Simulation summary

WN in Pm-3m, S trapped at a vacancy of N, S next to 4 W and 8 N / DFT (r2SCAN) (remark: rough, from a coarse k-mesh) / Ω_rel 10.3 Å3